Simulation summary

Task: estimate the transition-state theory on optB88-vdW//r²SCAN+rVV10 result for the reaction [C5H6O2]H* + HfCp(NMe2)3 → [C5H6O2]Hf(C5H5)(NMe2)2* + HNMe2 (HfCp(NMe2)3 = (cyclopentadienyl)tris(dimethylamido)hafnium) at a full inhibitor layer of acetylacetone (enol) (bound by Hacac → C5H7O2* + ½ H2; 2.5 per nm²) on Ru (0001), bare (A = 1.57 nm², P = 10 Pa) (remark: not checked against measurements; with estimated vibrations).
Answer: E_a(from adsorbed state, 250 °C) in the Arrhenius rate law 0.67 eV, log10(k/s⁻¹) from the adsorbed state at 250 °C 1.9, decadic logarithm of the reverse reaction rate constant, k in s⁻¹, at 250 °C 4.2 and base-10 logarithm of the reactive sticking coefficient, 250 °C -6.7

Q: What does transition-state theory on rev-vdW-DF2//r²SCAN+rVV10 give for the reaction O-H* + SiMe3(NMe2) → O-SiMe3* + HNMe2 (SiMe3(NMe2) = (dimethylamino)trimethylsilane) on Si(100)-(2×1), with one OH and one H on each dimer, and every OH on the same side of the row (1.18 nm² cell, gas at 10 Pa) (remark: this method missed its lab check on sticking probabilities)?
A: The E_a(from adsorbed state, 250 °C) in the Arrhenius rate law is 0.63 eV, the log10(k/s⁻¹) from the adsorbed state at 250 °C is 5.3, the decadic logarithm of the reverse reaction rate constant, k in s⁻¹, at 250 °C is 0.1 and the base-10 logarithm of the reactive sticking coefficient, 250 °C is -5.6.

Q: What does transition-state theory on r²SCAN+rVV10 give for the reaction Ru(EtCp)2 → C14H17Ru* + H* (by C-H scission; Ru(EtCp)2 = bis(ethylcyclopentadienyl)ruthenium) at a full inhibitor layer of benzenethiol (bound by PhSH → C6H5S* + ½ H2; 5.4 per nm²), less one molecule per cell, on Cu (111), bare (A = 1.48 nm², P = 10 Pa) (remark: not checked against measurements; an unconfirmed saddle; the inhibitors move aside, over an unknown barrier; with estimated vibrations)?
A: The E_a(from adsorbed state, 250 °C) in the Arrhenius rate law is 2.51 eV, the log10 of the frequency factor for reaction of the adsorbed molecule in s⁻¹ at 250 °C is 13.9, the log10(k/s⁻¹) from the adsorbed state at 250 °C is -10.3, the decadic logarithm of the reverse reaction rate constant, k in s⁻¹, at 250 °C is 11.2 and the base-10 logarithm of the reactive sticking coefficient, 250 °C is -23.7.

Task: estimate the transition-state theory on rev-vdW-DF2//r²SCAN+rVV10 result for the reaction OH* + PhCOOH → C7H5O2* + H2O (PhCOOH = benzoic acid) on a-SiO2 slab with 4.1 surface OH per nm² (A = 1.45 nm², P = 10 Pa) (remark: this method missed its lab check on sticking probabilities; an unconfirmed saddle; one patch of a glass that a learned potential made; the slab has a lower form; with estimated vibrations).
Answer: E_a(from adsorbed state, 250 °C) in the Arrhenius rate law 1.20 eV, log10(k/s⁻¹) from the adsorbed state at 250 °C 2.9, decadic logarithm of the reverse reaction rate constant, k in s⁻¹, at 250 °C 6.8 and base-10 logarithm of the reactive sticking coefficient, 250 °C -4.2

Q: What does transition-state theory on ωB97M-V//r²SCAN+rVV10 give for the reaction Cl* + MoOCl4 → MoOCl5* (bound by one of its O in the place of that Cl) on chlorinated monoclinic HfO2(-111), with 2.3 terminal Cl and 6.9 bridging Cl per nm² (1.31 nm² cell, gas at 10 Pa) (remark: r2SCAN+rVV10 missed its lab check on sticking probabilities; includes the strain of a crowded layer)?
A: The E_a(from adsorbed state, 250 °C) in the Arrhenius rate law is 1.05 eV, the log10(k/s⁻¹) from the adsorbed state at 250 °C is 1.3, the decadic logarithm of the reverse reaction rate constant, k in s⁻¹, at 250 °C is 11.4 and the log10 of the forward rate per site in s⁻¹ at 250 °C, ignoring the reverse reaction is -5.5.

Q: What does transition-state theory on HSE06-D3(BJ)//r²SCAN+rVV10 give for the reaction Ru(PhEt)(Et-chd) → Ru(PhEt)* + Et-chd (Ru(PhEt)(Et-chd) = (1-ethyl-1,4-cyclohexadiene)(ethylbenzene)ruthenium) at a full inhibitor layer of acetic acid (bound by AcOH + NH2* → C2H3O2* + NH3; 4.3 per nm²), less one molecule per cell, on amorphous Si3N4, surface groups: 4.3 NH2/nm² + 4.3 NH/nm² (A = 1.16 nm², P = 10 Pa) (remark: not checked against measurements; crowded by its periodic images; from a constrained structure, not a true saddle; its edge-sharing tetrahedra may be unusually reactive; one patch of a glass that a learned potential made; the slab has a lower form; with estimated vibrations)?
A: The E_a(from adsorbed state, 250 °C) in the Arrhenius rate law is 1.89 eV and the log10(k/s⁻¹) from the adsorbed state at 250 °C is -2.2.

Task: estimate the transition-state theory on r²SCAN+rVV10 result for the reaction Mo(cht)(CO)2* + H2 → Mo(cht)(CO)2(H2) (which leaves the surface) on amorphous Al2O3 with 7.2 OH per nm², carrying the product of Mo(cht)(CO)3 → Mo(cht)(CO)2* + CO (A = 1.11 nm², P = 10 Pa) (remark: not checked against measurements; one patch of a glass that a learned potential made; the slab has a lower form).
Answer: E_a(from adsorbed state, 250 °C) in the Arrhenius rate law 0.83 eV, log10 of the frequency factor for reaction of the adsorbed molecule in s⁻¹ at 250 °C 11.9, log10(k/s⁻¹) from the adsorbed state at 250 °C 3.9, decadic logarithm of the reverse reaction rate constant, k in s⁻¹, at 250 °C 10.1, Arrhenius activation energy for product desorption into the gas phase at 250 °C 0.98 eV and log10 A (s⁻¹) for desorption of the gaseous product at 250 °C 18.6

Q: What does transition-state theory on rev-vdW-DF2//r²SCAN+rVV10 give for the reaction Ru(dmbd)(CO)3 → Ru(dmbd)(CO)2* + CO (Ru(dmbd)(CO)3 = tricarbonyl(2,3-dimethylbutadiene)ruthenium) on hydroxylated m-ZrO2(-111) with 4.5 × 10¹⁴ bridging OH/cm² (A = 1.33 nm², P = 10 Pa) (remark: this method missed its lab check on sticking probabilities)?
A: The E_a(from adsorbed state, 250 °C) in the Arrhenius rate law is 1.43 eV, the log10(k/s⁻¹) from the adsorbed state at 250 °C is -1.8, the decadic logarithm of the reverse reaction rate constant, k in s⁻¹, at 250 °C is 11.3 and the base-10 logarithm of the reactive sticking coefficient, 250 °C is -13.7.

Task: estimate the transition-state theory on rev-vdW-DF2//r²SCAN+rVV10 result for the reaction MoCl5 → MoCl4* + Cl* at a full inhibitor layer of thiophene (bound by thiophene → C4H3S* + ½ H2; 3.9 per nm²), less one molecule per cell, on bare TiN(100) (1.78 nm² cell, gas at 10 Pa) (remark: not checked against measurements; with estimated vibrations).
Answer: E_a(from adsorbed state, 400 °C) in the Arrhenius rate law 0.46 eV, log10(k/s⁻¹) from the adsorbed state at 400 °C 9.8 and decadic logarithm of the reverse reaction rate constant, k in s⁻¹, at 400 °C 8.2

Task: estimate the transition-state theory on optB88-vdW//r²SCAN+rVV10 result for the reaction butanal → butanal* (bound by its C and its O) on Cu2O(100) with 5.6 bridging OH/nm² (model of native copper oxide) (A = 1.43 nm², P = 10 Pa) (remark: r2SCAN+rVV10 missed its lab check on sticking probabilities).
Answer: E_a(from adsorbed state, 250 °C) in the Arrhenius rate law 0.87 eV, log10(k/s⁻¹) from the adsorbed state at 250 °C 3.4, decadic logarithm of the reverse reaction rate constant, k in s⁻¹, at 250 °C 5.1 and log10 of the forward rate per site in s⁻¹ at 250 °C, ignoring the reverse reaction -2.7

Task: estimate the transition-state theory on rev-vdW-DF2//r²SCAN+rVV10 result for the reaction Hf(NMe2)4 → C8H23HfN4* + H* (by C-H scission; Hf(NMe2)4 = tetrakis(dimethylamido)hafnium) at a full inhibitor layer of 1,2,4-triazole (bound by triazole → C2H3N3*; 2.7 per nm²), less one molecule per cell, on W (110), bare (A = 1.48 nm², P = 10 Pa) (remark: not checked against measurements; with estimated vibrations).
Answer: E_a(from adsorbed state, 250 °C) in the Arrhenius rate law 0.82 eV, log10(k/s⁻¹) from the adsorbed state at 250 °C 5.2, decadic logarithm of the reverse reaction rate constant, k in s⁻¹, at 250 °C -0.2 and base-10 logarithm of the reactive sticking coefficient, 250 °C -1.9

Task: estimate the transition-state theory on optB88-vdW//r²SCAN+rVV10 result for the reaction RuO4 → RuO3* + O* on Mo(110), with half a layer of O in threefold hollows (2×1) (1.12 nm² cell, gas at 10 Pa) (remark: r2SCAN+rVV10 missed its lab check on sticking probabilities; a higher saddle may lie on the way; includes a rearrangement of the surface; other bonds change too; the adsorbed molecule has a nearly broken bond).
Answer: E_a(from adsorbed state, 250 °C) in the Arrhenius rate law 0.40 eV, log10(k/s⁻¹) from the adsorbed state at 250 °C 9.4 and log10 of the forward rate per site in s⁻¹ at 250 °C, ignoring the reverse reaction 4.3

Task: estimate the transition-state theory on HSE06-D3(BJ)//r²SCAN+rVV10 result for the reaction O-H* + Hf(NO3)4 → O-Hf(NO3)3* + HNO3 on a-Ta2O5 slab with 4.7 surface OH per nm² (A = 1.27 nm², P = 10 Pa) (remark: r2SCAN+rVV10 missed its lab check on sticking probabilities; one patch of a glass that a learned potential made; the saddle may be that of another motion; the slab has a lower form).
Answer: E_a(from adsorbed state, 250 °C) in the Arrhenius rate law 1.33 eV, log10(k/s⁻¹) from the adsorbed state at 250 °C 1.1, decadic logarithm of the reverse reaction rate constant, k in s⁻¹, at 250 °C 11.5 and base-10 logarithm of the reactive sticking coefficient, 250 °C 0.0